According to r²SCAN, YHf₂VO₈ (I4̄2m) has a density of 7.47 g/cm³, an energy above competing phases of 76 meV/atom and a cohesive energy of 7.16 eV/atom. According to r²SCAN, Rh₆CdIn₅ (Cmmm) has a density of 11.00 g/cm³, an energy above competing phases of -2 meV/atom, a cohesive energy of 4.29 eV/atom and a states at Fermi level of 0.23 per eV per atom. According to r2SCAN+rVV10, GdAgHg₆Cd₄Te₄Se₈ (P1) has a density of 6.84 g/cm³, an energy above competing phases of 100 meV/atom and a cohesive energy of 2.49 eV/atom. In experiments on Be3N2 (Ia-3), the density is 2.709 g/cm³ (α, pycnometric). According to r2SCAN+rVV10, Be₃N₂ (beryllium nitride) (Ia3̄) has a density of 2.75 g/cm³ and a cohesive energy of 5.51 eV/atom.